Computed values

InAlPSb (space group P3m1), (11-20) surface, 6.4 Å film by r2SCAN -> average distance from each atom to its closest neighbor 2.461 Å, vertical distance between the film's topmost and bottommost nuclei 4.896 Å, minimum nearest-neighbour distance 2.297 Å
tetragonal Ge₂HfTa₂(100) (space group P4/mbm), 10.4 Å thin film by r2SCAN -> average distance from each atom to its closest neighbor 2.655 Å, vertical distance between the film's topmost and bottommost nuclei 9.032 Å, minimum nearest-neighbour distance 2.581 Å